Calculated properties

r²SCAN+rVV10 run on rock-salt GaN co-doped with 25 at.% Mg and 25 at.% Sn (cation basis), stress-free, Ga₂₄Mg₁₂Sn₁₂N₄₈ SQS supercell, one configuration finished: Q_Bader(Ga), mean = 1.71 e, Q_Bader(Sn), mean = 2.20 e, Q_Bader(Mg), mean = 1.72 e, Q_Bader(N), mean = -1.83 e
DFT (PBEsol) run on Cu in Fm-3m, randomly placed Mo atoms on Cu sites, 2.9 per 100 lattice sites, begun with parallel moments (remark: relaxed without spin) finished: approximate Cu share of the projected DOS at the Fermi level = 82 %, approximate Mo share of the projected DOS at the Fermi level = 18 %
r²SCAN on HSE06 geometries run on monoclinic HfO₂ in P2₁/c, #14, complex formed by a S dopant on an O site and an Y dopant on a Hf site (S_O–Y_Hf), charge 0, spin 1/2, on the O site with 3 Hf at a mean 2.08 Å, about C1 symmetry, nucleus: Y with 6 O at 2.16 to 2.32 Å and 1 S at 2.90 Å, part of the defect, 2.9 Å from the atom with the most spin (remark: this charge is never the stable one) finished: Voronoi atomic spin population ρ = 0.020 electrons
transition-state theory on rev-vdW-DF2//r²SCAN+rVV10 run on α-cristobalite SiO₂(101) surface with 4.9 NH₂ groups per nm², etch step (*O)3SiF + HF(g) → (*O)2SiF2 + *OH (HF breaking the Si-O back bond), 1.63 nm² surface cell (remark: r2SCAN+rVV10 missed its lab check on barriers; the surface is metastable, as it has a lower form) finished: decadic logarithm of the barrier-crossing frequency per vacant site in s⁻¹ from the gas at 1 Torr and 250 °C = -4.4, decadic logarithm of the barrier-crossing frequency per vacant site in s⁻¹ from the gas at 1 Torr and 600 °C = -1.6, log10 k (k in s⁻¹, reaction from the adsorbed state, 25 °C) = -9.6, log10 k (k in s⁻¹, reaction from the adsorbed state, 250 °C) = -0.2, log10 k (k in s⁻¹, reaction from the adsorbed state, 600 °C) = 4.8
PW6B95-D3(BJ)//ωB97X-D3(BJ) run on entrance-channel complex of the gas-phase Mo(CH₃)Cl₄ + Al(CH₃)₃ → Mo(CH₃)₂Cl₃ + Al(CH₃)₂Cl exchange reaction, multiplicity: doublet (remark: not checked against measurements) finished: enthalpy relative to the separated reactants at 298 K = -40.0 kJ/mol
rev-vdW-DF2 run on bromine adatom on Al-terminated Al₃Ta(110) bearing 7.2 preadsorbed bromine atoms per square nanometre, surface cell area 1.4 nm² (remark: this method missed its lab check on clean surfaces; the surface itself rearranges; the layer rearranges into a lower form than its reference; the layer has a lower arrangement that the search missed; may include a further rebuilding of the surface) finished: adsorption energy ΔE_ads (exothermic negative) = -2.96 eV
PBEsol (partly with r²SCAN force constants) + T-matrix run on β-Si₃N₄ in P6₃/m, #176, Mn dopant on a Si site (Mn_Si), charge state -2, 5 unpaired electrons (remark: not checked against measurements; the defect's scattering is probably a little low; a charged defect's resonance can depend on the cell's size; leaves out scattering by the defect's spin or reorientation; this method makes the pure crystal's conductivity far too high) finished: lowest-lying phonon scattering resonance frequency, phase-shift derived, sharp or broad = 4.2 THz
harmonic transition-state theory on rev-vdW-DF2 run on decomposition of surface-bound N₂H₄ to surface-bound NH₂NH and H on Ru(0001) with 9.8 coadsorbed CO per nm², surface cell area 1.02 nm² (remark: this method missed its lab check on clean surfaces' barriers) finished: log10 of the rate constant of the forward reaction in s⁻¹ at 200 °C = 2.7, log10 of the rate constant of the forward reaction in s⁻¹ at 300 °C = 4.5, log10 of the rate constant of the forward reaction in s⁻¹ at 400 °C = 5.8, log10 of the backward rate constant in site⁻¹ s⁻¹ at 300 °C and unit coverages = -0.9
HSE06 (relaxed in HSE06) run on F on O's site in amorphous InGaZnO4, at an O site originally bonded to Ga at 1.89 Å, Zn at 1.95 Å, In at 2.12 Å (remark: a learned potential made the glass; not checked against measurements; one site in one model) finished: Fermi level, counted upwards from the conduction band minimum, at which the ion takes two electrons and parts into a neutral O vacancy and a distant ion (charge +1) = 0.72 eV
optB88-vdW//rev-vdW-DF2 run on AlH(Me-amd) adsorbed on Al/Ru-terminated RuAl(110), Me-amd: N,N'-dimethylacetamidinate (remark: the same calculation in rev-vdW-DF2 missed its lab check) finished: formation energy taking Al(s), CH₄(g), NH₃(g) and H₂(g) as the reference states = 0.70 eV
DD-PBE0 on HSE06 geometries run on hexagonal La₂O₃ in P3̄m1, #164, complex formed by a Hf dopant on a La site and an Y dopant on a La site (Hf_La–Y_La), 0 charge state, S = 1/2, symmetry close to C1 finished: total net spin on hafnium atoms = 0.00 electrons, total net spin on lanthanum atoms = 0.48 electrons, total net spin on oxygen atoms = 0.45 electrons, total net spin on yttrium atoms = 0.07 electrons
harmonic transition-state theory on RPBE//rev-vdW-DF2 run on reaction Co(EtCp)2* → Co(cyclo[C(CHCH3)CHCHCHCH])(EtCp)* + H* on Si-terminated CoSi2(111) precovered with 4.7 I per nm², surface cell area 1.49 nm² (remark: may be too fast, as any rise to the separated fragments isn't counted) finished: log10 of the reactive sticking coefficient at 300 °C, neglecting site blocking by the layer = -18.5
RPBE//rev-vdW-DF2 run on Co(acac)2 adsorbed on Al/Co-terminated CoAl(110) precovered with 5.0 CH3 per nm², 1.6 nm² cell, acac: acetylacetonate (remark: the same calculation in rev-vdW-DF2 missed its lab check on clean surfaces; the program warned about an electronic state; it binds differently on the clean surface) finished: adsorption energy relative to that on the clean surface (positive = destabilized) = 0.20 eV
PBEsol on r²SCAN geometries run on additional ruthenium atom in an amorphous SiBCN matrix containing 8% hydrogen, average of the lowest-energy sites of the cells (remark: not checked against measurements; the glass is a bond-switching model; the guest binds to a flaw of the glass in some cells; charge or spin leaves the guest in some cells; this method may prefer other sites) finished: (2+/+) thermodynamic transition level above the valence band edge = 0.38 eV
r2SCAN meta-GGA run on interfacial S replacing Al in the CSL-matched NiAl(110)/AlN(0001̄) interface with N-terminated wurtzite AlN, solute at the most compressed of the Al sites, 0.93 nm² of interface per solute, matching 8:11 surface unit cells, rotated 12.4°, AlN at 3.7% and -2.7% strain (remark: not checked against measurements; an idealized interface, with no sites tried inside the AlN) finished: E_seg relative to a substitutional site in bulk NiAl (negative if bound) = -2.28 eV
PBEsol ΔSCF on r²SCAN+rVV10 geometries run on F/AlN(0001) at θ = 0.75 F per surface Al, surface Al atom (bonded to 3 N; 2.0 Å below the adsorbate-free surface's top heavy atom) beside intact adsorbed HNMe2, surface concentration Γ = 1.00 nm⁻² (remark: its lab check passed, but had no case like this; the slab has an unscreened polarization field; the slab's own field lowers the top's lines by roughly 0.55 eV against the substrate's; a bond of the surface opens) finished: Al 2p3/2 binding energy shift relative to the substrate peak = 0.60 eV